Ruddlesden-Popper Ca3Ti2O7 was studied in a fit to the RPA's screening (on r2SCAN's bands), where its inverse range of the screening equals 1.42 Å⁻¹.

CsBSe3 in P21/c, No. 14 was studied in a fit to the RPA's screening (on r2SCAN's bands), where its inverse range of the screening equals 1.19 Å⁻¹.

melilite-type Ca2BeSi2O7 was studied in a fit to the RPA's screening (on r2SCAN's bands), where its inverse range of the screening equals 1.45 Å⁻¹.

Na2WO4 in Fd-3m was studied in a fit to the RPA's screening (on r2SCAN's bands), where its inverse range of the screening equals 1.37 Å⁻¹.

Sr3Ga3Ge2TaO14 in P321 was studied in a fit to the RPA's screening (on r2SCAN's bands), where its inverse range of the screening equals 1.39 Å⁻¹.

Within a fit to the RPA's screening (on r2SCAN's bands), SrY2F8 in C2/m, No. 12 is found to have an inverse range of the screening of 1.50 Å⁻¹.

Within a fit to the RPA's screening (on r2SCAN's bands), monoclinic bismuth scandium oxide is found to have an inverse range of the screening of 1.37 Å⁻¹.

Mg2Ti3O8 in P63mc was studied in a fit to the RPA's screening (on r2SCAN's bands), where its inverse range of the screening equals 1.40 Å⁻¹.